DFT results

Task: estimate the HISS result for a near-interfacial H_i defect in a heterostructure of HfO2/SiO2 on Si0.5Ge0.5(001) epitaxially strained to Si (0.6 Å into the amorphous SiO2 from interface 1, the upper (001) face of Si0.5Ge0.5 against SiO2, bonded to 1 Ge + 1 Si at charge +1, bonded to 1 Si at charge -1) (remark: one site in one model; its rebonding leaves an atom further out short of a bond; its depth differs with its charge; the same calculation in HSE06 missed its lab check).
Answer: E(+1/0) − E_V, with E_V of Si0.5Ge0.5 0.38 eV

Task: estimate the r2SCAN result for an O atom (bonded to 3 Ga; 3.62 Å from the defect) at interstitial H (charge -1; as a hydroxyl; nearest metals Ga at 2.4 Å, Ga at 2.7 Å, In at 2.7 Å, Ga at 2.8 Å and In at 3.2 Å) in amorphous indium-gallium oxide (1:5 In:Ga) (remark: such values missed their lab check; a learned potential made the glass; it may ionize in a larger cell; metals trap two of the electrons, and in HSE06 such forms are almost never as stable as charge +1).
Answer: nuclear quadrupole coupling constant C_Q of ¹⁷O 5.26 MHz and quadrupolar asymmetry parameter η_Q 0.26

Task: estimate the PBE0-D3(BJ) on r2SCAN+rVV10 geometries result for the reaction Si-CH3 + CH3OH → Si-OCH3 + CH4 of one molecule with one Si-CH3 bond in a-SiC:H with 42 at.% H (modeled as Si40C44H60) (one low-TS site: 1.87 Å Si–C bond, target Si with 1 H and 3 C nearest neighbours, departing C with 3 H and 1 Si nearest neighbours at angles of 107°, 112° and 114° to the bond) (remark: barely checked against measurements; the glass is a bond-switching model; probably about 0.2 eV too low, to judge by coupled cluster on molecules).
Answer: barrier height ΔE‡ relative to the infinitely separated molecule and glass 1.74 eV and activation energy relative to the molecule's lowest-energy state next to the bond 1.86 eV

Task: estimate the r2SCAN+rVV10 with HSE06 band edges result for the Er(Mg) defect in MgZnSe2 in P-4m2 (ordered compound, μ_i set to the pure elements) (remark: the guest's 4f shell is frozen; not checked against measurements).
Answer: formation energy ΔE_f with the Fermi level at the center of the bandgap -0.86 eV and favoured charge state with the Fermi energy at the middle of the band gap 1 e

Q: What does RPBE//r2SCAN+rVV10 give for the reaction OH* + HCOOH → O2CH* + H2O (surface group's replacement) on hydroxylated bixbyite In2O3(111) with 3.4 bridging OH/nm² (surface supercell of 1.78 nm²) (remark: not checked against measurements; a more strongly bound state lies off this path)?
A: The reactant adsorption energy (negative if bound) is -0.27 eV.

Task: estimate the PW6B95-D3(BJ)//ωB97X-D3(BJ) result for the product complex of the gas-phase protolysis SiF4 + CH3C(O)OH → SiF3OC(CH3)(O) + HF (singlet) (remark: not checked against measurements).
Answer: ΔH_298 with respect to the isolated reactants 21.7 kJ mol⁻¹

Task: estimate the r2SCAN+rVV10 result for a surface Cl atom (bonded to Zn of the adsorbate; 0.8 Å below the adsorbate-free surface's top heavy atom) beside reacted ZnEt2 (split into C2H5ClZn (with Cl from the slab, on Cl) and C2H5 (on Ge)) on Cl/Si0.5Ge0.5(100)-(2×1) with two Cl per dimer, one on each atom (coverage 0.82 × 10¹⁴ cm⁻²) (remark: one random arrangement of the alloy; other products may be lower).
Answer: Cl–Zn bond length to the adsorbate 2.17 angstrom

Q: What does HSE06-D3(BJ)//r2SCAN+rVV10 give for the etch reaction BaF2(s) + 2 PMe3(g) → BaF2(PMe3)2(g) of bulk crystalline BaF2 in Fm-3m (remark: only r2SCAN+rVV10 has a lab check's verdict)?
A: The overall reaction energy, normalized per atom removed is 2.79 eV.

Q: What does r2SCAN+rVV10 give for a surface O atom (bonded to Si, and to Mn of the adsorbate; 0.4 Å below the adsorbate-free surface's top heavy atom) beside the adsorbed product of the step O-Mn(EtCp)* + H2O → O-Mn(OH)* + EtCpH (earlier: Mn(EtCp)2 binds at O-H and loses EtCp as EtCpH) on α-cristobalite SiO2(101) with 4.9 single silanols per nm² (coverage 0.61 per nm²) (remark: the product may have lower forms)?
A: The O–Si bond length is 1.59 angstrom and the O–Mn bond length to the adsorbate is 1.87 angstrom.

Q: What does PBEsol on HSE06 geometries give for Si on Hf's site next to a vacancy of O in HfO2 in Pca21 (charge -1, spin 1/2, on the O site with 3 Hf at a mean 2.10 Å, about C1 symmetry, nucleus: O with 3 Hf at 2.08 to 2.12 Å, 2.73 Å from the atom with the most spin) (remark: the electron may be partly the host's own)?
A: The ¹⁷O isotropic hyperfine coupling constant is -26.2 MHz, the ¹⁷O dipolar hyperfine coupling T (A∥ = a_iso + 2T) is -3.47 MHz, the ¹⁷O NQCC is -1.28 MHz and the Voronoi spin population of the atom is 0.035 electrons.

Q: What does HSE06 give for the Ba(Zn) defect in ZnInGaO4 in R3m (remark: the host's gap may be too narrow)?
A: The transition level ε(+/0) measured from the VBM is 0.16 eV and the transition level ε(+/0) measured down from the CBM is 2.90 eV.

Task: estimate the r2SCAN result for yttrium and niobium co-doped HfO2, monoclinic P21/c polymorph, 6.25% and 6.25% of cation sites respectively (in-plane lattice fixed to the polar phase's (001) plane at -2% biaxial strain, most stable orientation of this phase, one Hf28Y2Nb2O64 special quasirandom structure) (remark: not checked against measurements).
Answer: relative energy (polar Pca2_1 film = 0) -43.9 meV per formula unit

Q: What does DD-PBE0 on HSE06 geometries give for the Pt(Al) defect in 2H-AlN (charge -2, spin 1/2, about C1 symmetry, nucleus: Pt with 3 N at 2.06 to 2.18 Å, part of the defect and with the most spin)?
A: The Voronoi spin population of the atom is 0.625 electrons.

Q: What does r2SCAN+rVV10 on r2SCAN geometries give for one impact of a neutral 25 eV Ar atom on H-terminated Si(111) with 7.8 H per nm² replaced by Cl (normal-incidence trajectory, lateral offset 1.72 Å from Cl (2.1 Å above top) and 1.72 Å from Si (at top), T = 0 K, evaluated when the force on the projectile is greatest) (remark: not checked against measurements; one trajectory, not a mean)?
A: The potential energy referenced to the undisturbed surface and a distant projectile is 5.38 eV.

Task: estimate the DD-RSH-CAM result for the Sb(Zn) defect in Zn4SeS3 in P-43m (alloy with ordered site occupancies).
Answer: nearest-neighbour distance d_NN of Sb (neighbour: S), charge +3 2.37 angstrom, Sb off-site displacement, q = +3 0.06 angstrom, nearest-neighbour distance d_NN of Sb (neighbour: S), charge +2 2.50 angstrom, Sb off-site displacement, q = +2 0.07 angstrom, nearest-neighbour distance d_NN of Sb (neighbour: S), charge +1 2.57 angstrom and Sb off-site displacement, q = +1 0.45 angstrom

Task: estimate the HSE06 on r2SCAN geometries result for an O atom (bonded to 3 In; 3.07 Å from the defect) at an O vacancy (charge 0; the missing O was bonded to 1 In and 2 Ga; nearest metals In at 1.5 Å, Ga at 1.9 Å, In at 3.2 Å, Ga at 3.2 Å and Ga at 3.4 Å) in amorphous indium-gallium oxide (2:1 In:Ga) (remark: such values missed their lab check; a learned potential made the glass; includes a lasting rearrangement of the glass).
Answer: nuclear quadrupole coupling constant C_Q of ¹⁷O 4.68 MHz

Q: What does rev-vdW-DF2 give for SiHCH2CHCH2 adsorbed on Ni/Si-terminated NiSi(010) (axes b < a < c) (remark: this method missed its lab check)?
A: The formation energy taking CH4(g), SiH4(g) and H2(g) as reference states is 0.74 eV.

Task: estimate the r2SCAN result for dissolved Ag in VN in P-6m2 (rich limits set by the pure elements or spontaneous vacancies, ignoring other compounds) (remark: not checked against measurements; this route is in doubt).
Answer: equilibrium interstitial diffusion activation energy Q in the V-rich limit, measured from its lowest-energy site 9.57 eV and equilibrium interstitial diffusion activation energy Q in the N-rich limit, measured from its lowest-energy site 12.28 eV

Q: What does harmonic transition-state theory on r2SCAN+rVV10//rev-vdW-DF2 give for splitting of adsorbed cyclo[CH(SiI)CHCHCHCH] into adsorbed Cp and adsorbed SiI on the Si-terminated (110) facet of Mo5Si3 (remark: the same calculation in rev-vdW-DF2 missed its lab check on barriers; a bond is so stretched that an adsorbate may be little more than its pieces; the barrier may be far too high, as the path may not begin at the reactant's lowest pose)?
A: The log10 k_fwd (s⁻¹) at 200 °C is 3.2, the log10 k_fwd (s⁻¹) at 300 °C is 5.1 and the log10 k_fwd (s⁻¹) at 400 °C is 6.5.

Task: estimate the LDA on PBEsol geometries result for amorphous Ru45Al30C25 (a-Ru45Al30C25) (melt-quench model) (remark: some light atoms bonded to each other; a learned potential made the glass).
Answer: total DOS per atom at the Fermi energy 0.48 states/(eV atom)

Task: estimate the r2SCAN result for Bi on Au's site in Au in Fm-3m.
Answer: Bi Bader charge 0.79 e, Bi magnetic moment 0 μB, relaxation volume 11.4 Å3 and closest Bi-Au contact 3.00 angstrom

Q: What does PBEsol on r2SCAN geometries give for the Si(Mo) defect in MoP in P-6m2 (chemical-potential range limited by precipitation of the pure elements or by vacancies forming spontaneously, without other compounds as competing phases) (remark: not checked against measurements)?
A: The defect formation energy of dissolved Si, Mo-rich chemical potentials, bulk Si reference is 3.76 eV and the defect formation energy of dissolved Si, P-rich chemical potentials, bulk Si reference is 2.23 eV.

Q: What does TASK give for a Si vacancy near the Si3N4/Si(001) interface (9.3 Å on the Si side of interface 1, site bonded to 4 Si atoms) (remark: one site in one model; one charge is only metastable; a nearby site is lower; a lower state of another sort isn't counted; the same calculation in HSE06 missed its lab check)?
A: The trap energy E_T − E_V for the +1/0 transition, referenced to the Si valence band is -0.05 eV.

Task: estimate the ωB97M-V/SMD//B3LYP-D4 result for the first intermediate along the reaction coordinate for breaking the Si-N bond of Si(NH2)(OH)2-NHSiH3 (a cluster representing silicon nitride) with H2F3⁻ in aqueous medium (3 further explicit waters, etchant at 1 mol/L, associative path; at this point: adduct).
Answer: Wiberg bond index of the Si–N bond to the leaving group 0.77, central Si atomic charge (IAO) 1.85 e, intrinsic atomic orbital (IAO) charge of the departing nitrogen -1.19 e and Si-F Wiberg bond order (new bond) 0.49

Q: What does PBE0-D3(BJ)/SMD//B3LYP-D4 give for the wet-etch step in which aqueous OH⁻ breaks the Si-O bond of the SiO2 cluster model SiF3-OSi(OH)3 (4 extra explicit H2O, [etchant] = 1 M, associative alternative to the lowest pathway found) (remark: this method missed its lab check; the vibrations don't confirm a saddle)?
A: The activation free energy at 25 °C (largest rise from the reactants or any earlier minimum) is 67.2 kJ mol⁻¹.

Q: What does DD-PBE0 on HSE06 geometries give for the (N(O)–N(O)) defect complex in tetragonal rutile SnO2 (charge 0, spin 1, about C2h symmetry, nucleus: N with 3 Sn at 2.10 to 2.11 Å, part of the defect and with the most spin, mean of 2 alike)?
A: The a_iso(¹⁴N) is 15.2 MHz, the axial part b of the ¹⁴N hyperfine interaction (A∥ = a_iso + 2b) is 20.8 MHz, the ¹⁴N quadrupole coupling constant e²qQ/h is 4.36 MHz and the Voronoi spin population of the atom is 0.937 electrons.

Task: estimate the BEEF-vdW on rescaled rev-vdW-DF2 geometries result for the Ir_Co defect 3.0 Å beneath the Co/Si-terminated (100) surface of CoSi (remark: the same calculation in rev-vdW-DF2 missed its lab check on pure metals).
Answer: segregation energy E_seg with respect to the same type of site at a depth of 4.3 Å (negative if this site is favoured) -0.09 eV

Q: What does r2SCAN give for O-site F in amorphous Ga-Zn mixed oxide ([Ga]:[Zn] = 1:1) (charge +1, as a fluoride ion, with F bonded to Zn at 1.97 Å, Ga at 2.06 Å, Zn at 2.20 Å) (remark: a learned potential made the glass)?
A: The highest harmonic frequency from a partial Hessian of the defect atoms only is 433 1/cm and the AIM charge q(F) of that atom is -0.80 e.

Task: estimate the r2SCAN+rVV10 result for the reaction O-Al(OiPr)2* + H2O → O-Al(OH)(OiPr)* + iPrOH (co-reactant's ligand exchange; following O-H* + Al(OiPr)3 → O-Al(OiPr)2* + iPrOH; the grafted Al is bonded to one O and two OH of the surface) on hydroxylated α-Al2O3(0001), with 15.3 bridging OH per nm² (1.37 nm² cell).
Answer: interatomic distance of the newly created Al-O bond in the reaction product 1.79 angstrom

Q: What does PBEsol on r2SCAN geometries give for dissolved Re in AuAl2 in Fm-3m (rich limits set by the pure elements or spontaneous vacancies, ignoring other compounds) (remark: the same calculation in r2SCAN missed its lab check; a moment differs between the k-meshes; this route is in doubt)?
A: The Q (V_Al mechanism, equilibrium, Au-rich, from the most stable site) is 2.43 eV and the equilibrium activation energy for diffusion by the Al vacancy mechanism, relative to its most stable site (Al-rich limit) is 5.14 eV.

Q: What does harmonic transition-state theory on rev-vdW-DF2 give for the reaction H2* + Cl* → HCl* + H* on Ni-terminated δ-Ni2Si(100) (axes b < a < c) precovered with 5.7 Cl per nm² (A = 1.05 nm²) (remark: this method missed its lab check on clean surfaces' barriers)?
A: The common logarithm of the rate constant of the forward reaction in s⁻¹ per site, at 200 °C and unit coverages is 2.6, the common logarithm of the rate constant of the forward reaction in s⁻¹ per site, at 300 °C and unit coverages is 4.4 and the common logarithm of the rate constant of the forward reaction in s⁻¹ per site, at 400 °C and unit coverages is 5.6.

Q: What does r2SCAN give for an O atom (bonded to 4 In; 3.02 Å from the defect) at an O vacancy (charge +2; the missing O was bonded to 2 In and 1 Zn; nearest metals Zn at 2.3 Å, In at 2.5 Å, In at 2.9 Å, Zn at 3.2 Å and In at 3.2 Å) in amorphous indium-zinc oxide (5:1 In:Zn) (remark: such values missed their lab check; a learned potential made the glass; the sign means little, as η is near 1)?
A: The nuclear quadrupole coupling constant C_Q of ¹⁷O is 1.97 MHz and the quadrupolar asymmetry parameter η_Q is 1.